[r2SCAN+rVV10] α-cristobalite SiO2(101) surface with 4.9 single silanol groups per nm², band of the Si-O stretch of O bonded to Hf and Si (mixed with the Hf-O stretch of O bonded to Hf and Si; one mode per cell) at the reacting site after the step O-HfCl3* + H → O-HfCl2* + HCl (earlier: HfCl4 binds at O-H and loses Cl as HCl), simulation cell of 1.6 nm² (remark: not checked against measurements; the product may have lower forms): infrared intensity (per cell, field normal to the surface) = 240 km/mol
[rev-vdW-DF2] β-phase Si3N4 (0001) surface with areal densities of 6.0 NH2/nm² and 6.0 NH/nm², band of the antisymmetric N-H stretch of NH2 bonded to Hf (one mode per cell) at the reacting site before the step N-Hf(NH2)(NEtMe)2* + NH3 → N-Hf(NH2)2(NEtMe)* + HNEtMe (earlier: Hf(NEtMe)4 binds at N-H and loses NEtMe as HNEtMe, then NH3 replaces the grafted group's NEtMe with NH2, releasing HNEtMe), simulation cell of 1.5 nm² (remark: not checked against measurements): infrared intensity (per cell, field normal to the surface) = 0.0 km/mol